r2SCAN+rVV10 predicts that a substrate-free film comprising 5 (111) cation planes of the cubic ZrO2 crystal (P-43m) (at -6% biaxial strain, bare, held to its symmetry) (remark: not checked against measurements) has a longitudinal in-plane stress along the cell's 6.79 Å side in an equally strained bulk crystal (tension taken as positive) of -10.94 GPa, a bulk stress σyy at the same strain (y in-plane and perpendicular to the 6.79 Å cell edge, tension positive) of -10.97 GPa and a magnitude of the in-plane shearing stress parallel to the cell's 6.79 Å side in a bulk crystal under identical strain of 0.03 GPa.